Simulation summary

Ba3WS6 in Fm-3m by DFT-r2SCAN → ΔE_f -1.48 eV per atom
Ag2ZnSnS4 in I-42m by DFT-r2SCAN → theoretical density 4.783 g/cc, average nearest-neighbour interatomic distance 2.411 Å, lattice parameter a 5.482 Å, c 12.20 Å, shortest interatomic distance involving Sn 2.426 Å [experimental value: a = 5.786, c = 10.829 Å (pirquitasite, stannite type); Ag2ZnSnS4 (pirquitasite, I-4): density = 4.822 g/cm³ (calculated from X-ray cell, X-ray diffraction)]
NbVSi2 in Immm by DFT-PBEsol → volume 14.1 Å^3/atom
cubic RuSe2 by HSE03 → computed direct gap E_g,dir 1.046 eV
Heusler MnCo2Ge by DFT-r2SCAN (remark: without LO-TO splitting) → highest-frequency Γ mode without LO–TO splitting 283 1/cm
bcc Ta by EAM (force field) → bulk modulus B_0 192 GPa [experimental value: bulk modulus = 196.3 GPa]
CoCu3 in Cmmm by PET-OMat-S (machine-learned potential) → volume 11.5 Å^3/atom
Ti3Sb in Pm-3n, -1% uniaxial strain along [110] by DFT-PBE → density of states within about 0.2 eV of the Fermi energy 1.695 states/eV per atom, energy difference ΔE with respect to the unstrained lattice 0.197 meV/atom, uniaxial stress σ (positive in tension) -0.488 GPa